DFT (PBE) run on monoclinic Mg1 O7 Si2 Sn1 (space group C2), under +3.38% shear between [001] and [010] finished: mean distance to the nearest neighbour = 1.714 Å, shortest distance from O to its first shell of neighbours = 1.620 Å, longest distance from O to its first shell of neighbours = 1.660 Å